formula & symmetry & case & functional & remark & result \\
\hline
NiZn6 & Cmcm & neutral Zn vacancy (next to 2 Ni and 7 Zn), 28-atom cell & PBEsol & - & density of states within about 0.4 eV of the Fermi level 0.316 states/eV per atom \\
MgSc3Pd2 & - & (110)-oriented slab, about 12 Å thick & HSE06 & - & density of states within about 0.2 eV of the Fermi level 0.628 states/eV per atom \\
TaPd5Zn4 & P4/mmm, no. 123 & V_Ta×, 40-atom cell & r²SCAN & doubtful: the cell, or its vacuum, may be too small for this result & mean outward shift of the defect site's first shell of neighbours -0.057 Å \\
Au9In3BiSb2 & R3, no. 146 & - & WC & - & density of states within about 0.4 eV of the Fermi level 0.325 states/eV per atom \\
La2Te5 & P21/m, no. 11 & Se_Te (site 5 of 5), 1 in 20 & HSE06+D3(BJ) & - & density of states within about 0.4 eV of the Fermi level 0.189 states/eV per atom \\
ordered Sn0.2Ge0.8Te(010) surface & Cm, no. 8 & 4.2 Å film & r2SCAN+rVV10 & doubtful: it includes the strain energy of another functional's geometry & surface energy 0.3 J/m² \\
AgCdHgAlS4 & Ama2 & - & PBE0 & - & calculated band gap 2.5 eV \\
NaAg3ZrS4 & P-43m, no. 215 & - & PBEsol & - & mean electronic relative permittivity 5.399; long-wavelength refractive index (mean over directions) 2.324; birefringence (extraordinary less ordinary index) 0.000 \\
Nb5WC2N4 & Imm2, no. 44 & V_Nb× (site 3 of 3), 24-atom cell & HSE06 & - & density of states within about 0.4 eV of the Fermi level 0.262 states/eV per atom \\
Ca2Au3Sn2 & C2/m, no. 12 & Sn_Au× (11-fold site), 42-atom cell, from the pure elements & r²SCAN & doubtful & formation energy 1.1 eV \\
Mg4PdZn2 & R-3m & (0001) surface, 14.4 Å film & HISS & - & calculated band gap 0.0 eV \\
Mo4AlS8(001) surface & I-4m2, no. 119 & 4.8 Å film & r²SCAN & - & electron affinity 4.7 eV \\
TaMn(110) surface & Pm-3m, no. 221 & 12.8 Å film & LDA & - & work function 4.9 eV \\
Ti3Mo(110) surface & Imma, no. 74 & 4.5 Å film & EAM (force field) & doubtful & surface energy 1.5 J/m² \\
Sn3P4(11-20) surface & R-3m, no. 166 & 8.2 Å film & r²SCAN & - & surface energy 0.5 J/m² \\
HfZrSe2H4 & Pm, no. 6 & - & r²SCAN & - & volume 12 Å³ per atom \\
PdAuIn2 & P4/mmm, no. 123 & - & HSE06 & - & density of states within about 0.2 eV of the Fermi level 0.212 states/eV per atom; mean Fermi velocity 12.32 10⁵ m/s \\
CaRhAl5 & P4/mmm, no. 123 & La_Ca, 1 in 4 & HSE06 & - & density of states within about 0.4 eV of the Fermi level 0.264 states/eV per atom \\
TiCr2AlC2 & P63/mmc, no. 194 & B_C, 1 in 16 & r²SCAN & - & lattice constant a 2.967 Å; lattice constant c 17.79 Å; mean distance from the doped site to its 6 nearest neighbours 2.122 Å; change in volume per atom 0.224 % \\
ordered InP0.75As0.25 & P3m1, no. 156 & P_As×, 32-atom cell, from the pure elements & r2SCAN+D3(BJ) & - & formation energy 0.0 eV \\
YScPd2 & P4/mmm & (110) surface, 7.1 Å film & MS-PBEl & doubtful: it includes the strain energy of another functional's geometry & surface energy 1.1 J/m² \\
Sr2SnGe2 & P4/mbm, no. 127 & Sr_i×, 30-atom cell, from the pure elements & r²SCAN & doubtful: the cell's symmetry or starting geometry may have kept it from a lower structure & formation energy 2.1 eV \\
RhMn3Te8 & R-3m, no. 166 & freestanding sheet, 1 layer & r²SCAN & - & work function 4.9 eV \\
VFeSb(11-20) surface & P63/mmc, no. 194 & 8.7 Å film & HSE12s & doubtful: it includes the strain energy of another functional's geometry & surface energy -0.1 J/m² \\
LaScCu2O4 & C2/m, no. 12 & - & r²SCAN & - & volume 16 Å³ per atom \\
Cr5B2P & Fmmm, no. 69 & Sb_Cr (9-fold site), 1 in 20 & r²SCAN & - & lattice constant a 7.822 Å; lattice constant b 7.887 Å; lattice constant c 10.40 Å; mean distance from the doped site to its 9 nearest neighbours 2.531 Å; change in volume per atom 3.129 % \\
CaLa2Zn3 & P4/mmm, no. 123 & - & HSE06 & - & volume 27 Å³ per atom \\
Pt2PdIn4(10-11) surface & R-3m, no. 166 & 3.6 Å film & PBEsol & - & surface energy 0.8 J/m² \\
CoPdNi(100) surface & C2/m, no. 12 & 10.6 Å film & PET-OMat-S (machine-learned potential) & - & surface energy 1.8 J/m² \\
CeOsSi3 & I4mm, no. 107 & - & r²SCAN & doubtful & density of states within about 0.4 eV of the Fermi level 1.184 states/eV per atom \\
InGa2P2As & P3m1 & neutral P vacancy (site 1 of 4), 36-atom cell, from the pure elements & HSE06 & doubtful: it includes the strain energy of another functional's geometry & formation energy 3.8 eV \\
powellite (CaMoO4) & - & H_O, 1 in 16 & r2SCAN+rVV10 & - & net spin moment of the cell 1 μB; largest spin moment on one atom 0.458 μB \\